Computed values

HSE06 on r²SCAN geometries run on non-crystalline InGaZnO4, O atom (neighbours Ga at 1.96 Å (which has 5 O), Ga at 2.07 Å (5 O), In at 2.21 Å (5 O), In at 2.22 Å (6 O); 3.74 Å from the defect) at interstitial H (charge -1; as H on metal; nearest metals Ga at 1.7 Å, Zn at 1.8 Å, Ga at 2.9 Å, Zn at 2.9 Å and Ga at 3.2 Å) (remark: such values missed their lab check; a learned potential made the glass; usually not the lowest form at this charge) finished: ¹⁷O NMR quadrupolar coupling parameter C_Q = 1.86 MHz, asymmetry parameter of the nuclear quadrupole interaction = 0.60